Computed values

Task: estimate the HSE06 on r²SCAN geometries result for an H atom (neighbours Zn at 1.67 Å (which has 3 O), In at 2.02 Å (5 O); nearest O at 2.49 and 2.65 Å) at an O vacancy with one H 2.4 Å away (charge -1; as H on metal; the missing O was bonded to 1 In, 1 Ga and 2 Zn; the metals nearest to the vacant site are In at 1.7 Å, In at 1.9 Å, Ga at 2.5 Å, In at 2.5 Å and In at 3.4 Å) in amorphous InGaZnO_x (In/Ga/Zn molar ratio 3/2/1) (remark: such values missed their lab check, which had only other elements; a learned potential made the glass; it may ionize in a larger cell; metals trap two of the electrons, and in HSE06 such forms are almost never as stable as charge +1).
Answer: quadrupole coupling C_Q of ²H 0.054 MHz and field-gradient asymmetry η 0.30

Q: What does HSE06 on r²SCAN geometries give for an H atom (neighbours In at 1.87 Å (which has 4 O), In at 1.99 Å (5 O); nearest O at 2.69 and 2.72 Å) at interstitial H (charge -1; as H on metal; nearest metals In at 1.9 Å, In at 2.0 Å, Zn at 2.7 Å, In at 3.2 Å and In at 3.4 Å) in amorphous In-Zn oxide (In:Zn = 5:1) (remark: such values missed their lab check, which had only other elements; a learned potential made the glass; usually not the lowest form at this charge)?
A: The quadrupole coupling C_Q of ²H is 0.034 MHz and the field-gradient asymmetry η is 0.77.

Q: What does DFT (r2SCAN) give for an H atom (neighbours In at 1.83 Å (which has 4 O), In at 1.91 Å (5 O); nearest O at 2.88 and 2.95 Å) at an O vacancy holding one H (charge -1; as H on metal; the missing O was bonded to 3 In; nearest metals In at 1.8 Å, In at 2.0 Å, In at 3.0 Å, In at 3.5 Å and Zn at 3.5 Å) in non-crystalline In-Zn oxide of metal composition In:Zn = 2:1 (remark: such values missed their lab check, which had only other elements; a learned potential made the glass; it may ionize in a larger cell; metals trap two of the electrons, and in HSE06 such forms are almost never as stable as charge +1; includes a lasting rearrangement of the glass)?
A: The quadrupole coupling C_Q of ²H is 0.077 MHz and the field-gradient asymmetry η is 0.05.

Q: What does DFT (r2SCAN) give for an H atom (neighbours Zn at 1.66 Å (which has 3 O), Zn at 1.71 Å (3 O); nearest O at 2.68 and 2.96 Å) at an O vacancy holding one H (charge +1; as H on metal; the missing O was bonded to 4 Zn; nearest metals Zn at 1.7 Å, Zn at 1.9 Å, Zn at 2.1 Å, Zn at 2.4 Å and Zn at 3.4 Å) in non-crystalline Ga-Zn oxide of metal composition Ga:Zn = 1:2 (remark: such values missed their lab check, which had only other elements; a learned potential made the glass)?
A: The quadrupole coupling C_Q of ²H is 0.051 MHz and the field-gradient asymmetry η is 0.71.

Task: estimate the LAK on r²SCAN geometries result for an H atom (neighbours Ga at 1.68 Å (which has 4 O), Zn at 1.79 Å (4 O); nearest O at 2.38 and 2.46 Å) at an O vacancy with one H 2.3 Å away (charge -1; as H on metal; the missing O was bonded to 2 In and 2 Zn; the metals nearest to the vacant site are Zn at 1.6 Å, In at 1.8 Å, Zn at 1.9 Å, In at 2.3 Å and Ga at 3.4 Å) in amorphous phase of InGaZnO$_4$ (270 K/ps quench) (remark: such values missed their lab check, which had only other elements; a learned potential made the glass; it may ionize in a larger cell; metals trap two of the electrons, and in HSE06 such forms are almost never as stable as charge +1).
Answer: quadrupole coupling C_Q of ²H 0.071 MHz and field-gradient asymmetry η 0.08